* C24H32O5 [P1]: HSE theoretical band gap 4.58 eV
* Gd1 Ni1 Si2 [Cmcm]: r²SCAN theoretical band gap 0.00 eV